formula & system & theory & remark & Hf 4f7/2 core-level binding energy (CLBE, from the surface's pre-adsorption vacuum level, aligned to one measured peak) [eV] \\
\hline
amorphous HfO2 with a surface fluorine density of 6.7 nm⁻² & surface Hf atom (bonded to 5 O and F, and to C of the adsorbate; 3.3 Å below the adsorbate-free surface's top heavy atom) beside intact adsorbed InMe3, θ = 0.84 nm⁻² & PBEsol ΔSCF on r2SCAN+rVV10 geometries & its lab check passed, but had no case like this; one small patch, and a learned potential made the glass; the surface is metastable, as it has a lower form; its calibration, in a metal, may not carry over; less sure for a transition metal in a compound & 22.23 \\